Simulation summary

## La2NCl3 [Ibam], neutral N interstitial, 24-atom cell
PBEsol+D3 results
calculated largest gap near E_F: 1.783 eV
calculated gap between the highest occupied and lowest unoccupied levels: 0.488 eV

## trigonal HfTi₂N₃ [P3̄m1], (101̄0) surface, 10.7-Å-thick slab
PBE results
calculated energy band gap: 0.00 eV

## rhombohedral NaMoO₂ [R3̄m], (112̄0) surface, 8.5-Å-thick slab
RPBE results
remark: doubtful: it includes the strain energy of another functional's geometry
E_surf: 0.76 J m⁻²

## hexagonal NbWSe₄ [P6̄m2], neutral W vacancy, supercell size: 24 atoms, reference: pure elements
rev-vdW-DF2 results
remark: doubtful: it includes the strain energy of another functional's geometry
defect formation energy: 4.36 eV

## orthorhombic MgBe₂B₂O₆ [Pnnm]
PBEsol results
average electron effective mass: 1.81 mₑ

## tetragonal KLaTi₂O₆ [P4/mmm], Ba replacing La, on 1 of 4 sublattice sites
HSEsol results
calculated largest gap near E_F: 3.209 eV
calculated gap between the highest occupied and lowest unoccupied levels: 0.000 eV

## B1 GdN, (110) surface, 10.4-Å-thick slab
PET-OMat-S (machine-learned potential) results
E_surf: 1.56 J m⁻²

## tetragonal InGaSe₂ [P4/mmm], Si replacing Ga, 25% Si doping
PBEsol results
a: 3.989 angstrom
unit cell dimension c: 5.614 angstrom
doped-site bond distance d_avg, averaged over the 6 nearest neighbours: 2.738 angstrom
volume change per atom: -0.007 %